DFT results

Ge4SSe3 [Pmc21], isolated sheet, 2 layers; DFT (r2SCAN) (remark: doubtful); electron affinity (EA) 3.51 eV
Ag2CuSn [P21/m]; PET-OMAD-S (machine-learned potential); lowest optical phonon frequency at Γ (imaginary shown as negative) 67.83 cm⁻¹